DFT results

Crystal	Space group	Case	Functional	Remark	Result
full-Heusler Fe2NbAl	Fm-3m	holes	HSE06 with spin–orbit coupling	-	Seebeck coefficient at 600 K (doping 1e+18 per cm³) 549 μV/K; Seebeck coefficient at 600 K (doping 1e+19 per cm³) 354 μV/K; Seebeck coefficient at 600 K (doping 1e+20 per cm³) 183 μV/K; Seebeck coefficient at 600 K (doping 1e+21 per cm³) 82 μV/K
half-Heusler TaFeSb	F-43m	valence-band holes	HSE06 with spin–orbit coupling	-	Seebeck coefficient at 600 K (doping 1e+18 per cm³) 753 μV/K; Seebeck coefficient at 600 K (doping 1e+19 per cm³) 555 μV/K; Seebeck coefficient at 600 K (doping 1e+20 per cm³) 358 μV/K; Seebeck coefficient at 600 K (doping 1e+21 per cm³) 173 μV/K
YPtGe2	Immm	CB electrons	HSE06 with spin–orbit coupling	-	Seebeck coefficient at 600 K (doping 1e+18 per cm³) 7 μV/K; Seebeck coefficient at 600 K (doping 1e+19 per cm³) 7 μV/K; Seebeck coefficient at 600 K (doping 1e+20 per cm³) 7 μV/K
Rh2Se3	Pbcn	CB electrons	r2SCAN with spin–orbit coupling	The undoped crystal's own electrons and holes change the coefficient by 10 μV/K or more up to 10²⁰ per cm³ at 300 K, up to 10²¹ at 600 K and up to 10²¹ at 900 K, and the second set's often at heavier doping and lower temperature too. Those values hang on the overlap, and on giving electrons and holes the same relaxation time. r2SCAN can close a real gap	Seebeck coefficient at 600 K (doping 1e+18 per cm³) -9 μV/K